## Mo₂NbS₅Se, atomically thin sheet
SCAN results
remark: doubtful: it includes the strain energy of another functional's geometry
enthalpy of formation: -0.99 eV per atom